Calculated properties

formula, space group, system, theory, result
ordered In0.25Al0.75, Pmmm, -, DFT-PBE, enthalpy of formation 0.1 eV/atom
Cd4SSe3, P3m1, "neutral S interstitial, 32-atom cell", HSE06@PBE, theoretical largest eigenvalue gap in the neighborhood of the Fermi level 1.348 eV; theoretical E_LUMO − E_HOMO 1.348 eV
TaNb3N4, Pmm2, "neutral Nb-on-Ta antisite, 32-atom cell", DFT-PBEsol, average DOS within approximately ±0.4 eV of the Fermi level 0.205 states/eV per atom
ordered Hf0.5Zr0.5Al3, Cmcm, -, SevenNet-0 (machine-learned potential), average volume per atom 17 A^3/atom